DFT results

Compound & Space group & Theory & Shear modulus [GPa] & Young's modulus [GPa] \\
\hline
LiBaScS$_3$ & Cmcm & r²SCAN & 37 & 92 \\